DFT results

| Crystal | Space group | Case | Functional | Remark | Result |
|---|---|---|---|---|---|
| Mo3CoB3 | Cmcm | r2SCAN structure, axes a < b < c | PBEsol | - | a-axis ρ₀λ figure of merit in the constant-mean-free-path approximation 14.5 ×10⁻¹⁶ Ω m²; resistivity–mean free path product for transport along b, constant-λ approximation 21.3 ×10⁻¹⁶ Ω m²; resistivity–mean free path product for transport along c, constant-λ approximation 12.7 ×10⁻¹⁶ Ω m²; ρ·λ (constant-MFP model, with ρ taken as 3/Tr σ) 15.4 ×10⁻¹⁶ Ω m² |
| slab model of the monoclinic ZrO<sub>2</sub> (100) surface (P21/c, free-standing, 6 cation layers) | - | at -1.5% biaxial strain, bare | r2SCAN+rVV10 | the same calculation in HSE06 missed its lab check; the k-mesh can miss a band edge | mean bulk-based ionization potential (IP) of the top and bottom surfaces 7.72 eV |
| m-hafnium oxide | - | point defect N<sub>i</sub>, net spin 1 μB at charge 0 and 0 μB at charge -1 | r²SCAN | - | mass-weighted displacement ΔQ between charge states 0 and -1 3.92 amu^½ Å; peak atomic displacement for the 0/-1 charge-state pair 0.39 Å |
| rhodium | #225 | free-standing (110) slab, 1.35 nm thick,, 10 atomic layers | RPBE on rescaled r2SCAN geometries | functionals differ widely on its moments | density of states at the Fermi level 1.56 states/(eV atom) |
| gallium nitride | - | point defect Sr<sub>Ga</sub>, charge -1, no free-carrier scattering, 1e20 defects/cm³ | r2SCAN + T-matrix and Boltzmann transport | this method missed its lab check on dopants that give free carriers | average defect scattering rate of 1 THz phonons from mass contrast alone 0.0031 ns⁻¹; average defect scattering rate of 1.5 THz phonons from mass contrast alone 0.017 ns⁻¹; average defect scattering rate of 2 THz phonons from mass contrast alone 0.058 ns⁻¹; average defect scattering rate of 3 THz phonons from mass contrast alone 0.42 ns⁻¹; average defect scattering rate of 4 THz phonons from mass contrast alone 3.1 ns⁻¹; average defect scattering rate of 6 THz phonons from mass contrast alone 6.3 ns⁻¹ |
| uncovered (0001) face of ruthenium | - | Cl atom (in Cl3OW; bonded to W) of reacted WOCl4 (split into Cl3OW (on Ru) and Cl (on Ru)), coverage 0.99 per nm² | PBEsol ΔSCF on r2SCAN+rVV10 geometries | its lab check passed, but had no case like this; other products may be lower | Cl 2p3/2 BE (vs. E<sub>F</sub>, one-point calibration to experiment) 198.50 eV |
| adsorbed SiHBr<sub>2</sub> on silicon-terminated MoSi<sub>2</sub>(10-11) (hexagonal polymorph) | - | - | RPBE//rev-vdW-DF2 | the same calculation in rev-vdW-DF2 missed its lab check; the surface itself rearranges; some starts fell apart, so it may be short-lived | formation energy taking HBr(g), SiH<sub>4</sub>(g) and H<sub>2</sub>(g) as reference states -1.31 eV |
| CCHCCHO(a) → CCHO(a) + CHC(a) on the molybdenum (321) surface | - | - | rev-vdW-DF2 | this method missed its lab check | transition-state energy relative to the adsorbed reactant 0.50 eV |
| full-Heusler LuPd<sub>2</sub>Sn | - | r2SCAN structure | PBEsol + Boltzmann transport with a constant mean free path | the same calculation in r2SCAN missed its lab check | apparent carrier conc. n<sub>Hall</sub> at 295 K (from magnitude of avg. R<sub>H</sub>) 1.82 ×10²² cm⁻³; Hall mobility per nm of mean free path at 295 K 2.49 cm²/Vs |
| SiO2 | P3121 | α-quartz structure, in compression along [0001], other stresses relaxed | r²SCAN | - | minimum phonon frequency over q-points commensurate with a small supercell at a compressive strain of 10% (excluding acoustic modes at Γ, imaginary given as negative) 1.05 THz; minimum phonon frequency over q-points commensurate with a small supercell at a compressive strain of 12% (excluding acoustic modes at Γ, imaginary given as negative) -0.49 THz |
| gas-phase reaction AlH3(py) → AlH3 + pyridine | - | py: pyridine | a collision-limit estimate on ωB97M(2)//PBE0-D3(BJ) | not checked against measurements | upper limit of log10 k∞ (k∞ in s⁻¹) at 200 °C 2.7; upper limit of log10 k∞ (k∞ in s⁻¹) at 300 °C 5.1; upper limit of log10 k∞ (k∞ in s⁻¹) at 400 °C 6.8 |
| gas-phase dissociative electron attachment e⁻ + MoCp2(NH2)2 → MoCp(NH2)2⁻ + Cp | - | - | B2GP-PLYP-D3(BJ)//ωB97X-D3(BJ) | not checked against measurements; a ground state's spin is unsure | thermochemical threshold at 0 K 2.31 eV |
| TaF5 adsorbed on Si(100)-(2×1), with one H on each dimer atom | - | coverage 0.85 per nm², intact | r2SCAN+rVV10 | - | E<sub>def</sub>,surf 0.08 eV; molecular deformation energy on adsorption 0.22 eV; interaction energy between the distorted adsorbate and distorted surface -0.89 eV; nonlocal vdW term of the adsorption energy -0.28 eV; adsorption-induced change in zero-point energy 0.01 eV; highest harmonic wavenumber of the adsorbate 707 cm^-1 |
| InGaZnO<sub>4</sub> with an amorphous structure | - | In atom (bonded to 5 O; 3.72 Å from the defect) at interstitial H (charge -1; as H on metal; nearest metals Ga at 1.7 Å, Zn at 1.8 Å, Ga at 2.9 Å, Zn at 2.9 Å and Ga at 3.2 Å) | HSE06 on r2SCAN geometries | such values missed their lab check, which had only other elements; a learned potential made the glass; usually not the lowest form at this charge | C_Q(¹¹⁵In) 206 MHz |
| amorphous 2:2:1 indium-gallium-zinc oxide | - | O atom (bonded to 2 In and 2 Ga; 3.41 Å from the defect) at interstitial H (charge -1; as a hydroxyl; nearest metals Ga at 2.5 Å, In at 2.7 Å, Ga at 3.2 Å, In at 3.2 Å and Ga at 3.5 Å) | r²SCAN | such values missed their lab check; a learned potential made the glass; it may ionize in a larger cell; metals trap two of the electrons, and in HSE06 such forms are almost never as stable as charge +1; includes a lasting rearrangement of the glass | ¹⁷O quadrupole coupling constant (C_Q) 2.87 MHz; EFG asymmetry parameter η 0.17 |
| the gas-phase dissociation Mg(OH)(OtBu) → Mg(OH) + OtBu | - | - | PBE0-D3(BJ)//ωB97X-D3(BJ) | not checked against measurements | BDE at 0 K 3.86 eV |